| Compound | Symmetry | Case | Theory | Remark | Result |
|---|---|---|---|---|---|
| ordered CaS₀.₅Se₀.₅ | R3̄m, no. 166 | +0.75% axial strain in the [0001] direction | LDA | - | V/N 23.0 Å3/atom |
| CsSrScI₆ | P312, no. 149 | - | PBEsol | doubtful | CBM effective mass 3.33 m_0 |